Simulation summary

* Ta4CSe5 in C2/m: DFT-r2SCAN real dielectric function ε1(633 nm) 7.2, optical dielectric constant (imaginary part, 633 nm) 15
* Ce4RuPt3 in Pmm2: DFT-r2SCAN total magnetic moment per atom 0.37 μB/atom
* Hf3ZrP4 in P3m1: DFT-r2SCAN shear elastic modulus 88.9 GPa, modulus of elasticity 223 GPa, Poisson ratio 0.25, ρ_calc 8.58 g/cc, bulk modulus of elasticity 149 GPa, universal anisotropy 0.65
* Ca2Pt3AuZn4 in P-4m2: DFT-r2SCAN elastic constant C11 125 GPa, elastic constant C12 78.8 GPa, elastic constant C13 99.2 GPa, elastic constant C33 154 GPa, elastic constant C44 28.6 GPa, elastic constant C66 32.8 GPa